DFT results

* La3Ru2Ag (P4/mmm): DFT-r2SCAN electrons per atom (filled shells, Ag 4d) 9.8, band centre from the Fermi level (filled shells, Ag 4d) -5.08 eV
* C28H10F10 (P-1, triclinic): r2SCAN+rVV10 electrons per atom (filled shells, C 2p) 2.6, band centre from the valence band top (filled shells, C 2p) -5.24 eV, electrons per atom (filled shells, H 1s) 0.7, band centre from the valence band top (filled shells, H 1s) -5.93 eV, electrons per atom (filled shells, F 2p) 5.1, band centre from the valence band top (filled shells, F 2p) -6.87 eV
* SrCu2Sn2 (C2/m): DFT-r2SCAN electrons per atom (filled shells, Cu 3d) 9.8, band centre from the Fermi level (filled shells, Cu 3d) -3.16 eV, electrons per atom (filled shells, Sn 5s) 1.6, band centre from the Fermi level (filled shells, Sn 5s) -7.27 eV, electrons per atom (filled shells, Sn 5p) 3.3, band centre from the Fermi level (filled shells, Sn 5p) -2.57 eV
* Y2NiIr3Si4 (P-4m2): DFT-r2SCAN electrons per atom (filled shells, Y 4d) 2.1, band centre from the Fermi level (filled shells, Y 4d) -2.93 eV, electrons per atom (filled shells, Ni 3d) 8.8, band centre from the Fermi level (filled shells, Ni 3d) -2.36 eV, electrons per atom (filled shells, Ir 5d) 8.1, band centre from the Fermi level (filled shells, Ir 5d) -3.53 eV
* YNi2Cu (R-3m): DFT-r2SCAN electrons per atom (filled shells, Y 4d) 2.1, band centre from the Fermi level (filled shells, Y 4d) -2.48 eV, electrons per atom (filled shells, Ni 3d) 8.9, band centre from the Fermi level (filled shells, Ni 3d) -1.72 eV, electrons per atom (filled shells, Cu 3d) 9.7, band centre from the Fermi level (filled shells, Cu 3d) -3.18 eV
* intermetallic TiRhIr (P63/mmc, hexagonal): DFT-r2SCAN electrons per atom (filled shells, Ti 3d) 2.8, band centre from the Fermi level (filled shells, Ti 3d) -2.69 eV, electrons per atom (filled shells, Rh 4d) 8.3, band centre from the Fermi level (filled shells, Rh 4d) -3.19 eV, electrons per atom (filled shells, Ir 5d) 8.0, band centre from the Fermi level (filled shells, Ir 5d) -3.26 eV
* C17H15N2O3P (P-1, triclinic): r2SCAN+rVV10 electrons per atom (filled shells, O 2p) 4.6, band centre from the valence band top (filled shells, O 2p) -3.29 eV, electrons per atom (filled shells, N 2p) 3.8, band centre from the valence band top (filled shells, N 2p) -5.12 eV
* lithium lead cadmium oxide Li2PbCdO4 (I-42m, tetragonal): DFT-r2SCAN electrons per atom (filled shells, O 2p) 5.1, band centre from the valence band top (filled shells, O 2p) -1.42 eV
* intermetallic La4Ru2Ag (P1, triclinic): DFT-r2SCAN electrons per atom (filled shells, La 5d) 2.1, band centre from the Fermi level (filled shells, La 5d) -1.80 eV, electrons per atom (filled shells, La 4f) 0.2, band centre from the Fermi level (filled shells, La 4f) -1.68 eV, electrons per atom (filled shells, Ru 4d) 7.4, band centre from the Fermi level (filled shells, Ru 4d) -2.00 eV
* intermetallic FePdPt2 (P4/mmm, tetragonal): DFT-r2SCAN electrons per atom (filled shells, Fe 3d) 6.5, band centre from the Fermi level (filled shells, Fe 3d) -3.55 eV, electrons per atom (filled shells, Pd 4d) 9.3, band centre from the Fermi level (filled shells, Pd 4d) -2.56 eV, electrons per atom (filled shells, Pt 5d) 9.0, band centre from the Fermi level (filled shells, Pt 5d) -3.40 eV
* Br1 Ca2 Cl3 (R-3m, rhombohedral): r2SCAN+rVV10 electrons per atom (filled shells, Br 4p) 5.7, band centre from the valence band top (filled shells, Br 4p) -0.91 eV, electrons per atom (filled shells, Cl 3p) 5.8, band centre from the valence band top (filled shells, Cl 3p) -1.58 eV
* AcAlIO6 (P312): DFT-r2SCAN electrons per atom (filled shells, I 5p) 1.8, band centre from the Fermi level (filled shells, I 5p) -7.87 eV, electrons per atom (filled shells, O 2p) 4.8, band centre from the Fermi level (filled shells, O 2p) -4.30 eV
* intermetallic Ti4AgBi (Cmmm, orthorhombic): DFT-r2SCAN electrons per atom (filled shells, Bi 6p) 3.8, band centre from the Fermi level (filled shells, Bi 6p) -3.92 eV
* Sc4Ag3Au (P4/mmm): DFT-r2SCAN electrons per atom (filled shells, Sc 3d) 1.9, band centre from the Fermi level (filled shells, Sc 3d) -1.93 eV, electrons per atom (filled shells, Ag 4d) 9.7, band centre from the Fermi level (filled shells, Ag 4d) -5.34 eV, electrons per atom (filled shells, Au 5d) 9.6, band centre from the Fermi level (filled shells, Au 5d) -5.26 eV
* strontium tin antimonide SrSnSb (Cmcm, orthorhombic): r2SCAN+rVV10 electrons per atom (filled shells, Sn 5s) 1.6, band centre from the Fermi level (filled shells, Sn 5s) -7.60 eV, electrons per atom (filled shells, Sn 5p) 2.6, electrons per atom (filled shells, Sb 5s) 1.7, band centre from the Fermi level (filled shells, Sb 5s) -9.77 eV, electrons per atom (filled shells, Sb 5p) 4.2
* S1 Te1 V1 (C2/m, monoclinic): r2SCAN+rVV10 electrons per atom (filled shells, V 3d) 3.8, band centre from the Fermi level (filled shells, V 3d) -2.41 eV, electrons per atom (filled shells, Te 5s) 1.9, band centre from the Fermi level (filled shells, Te 5s) -11.27 eV, electrons per atom (filled shells, Te 5p) 4.2, band centre from the Fermi level (filled shells, Te 5p) -2.88 eV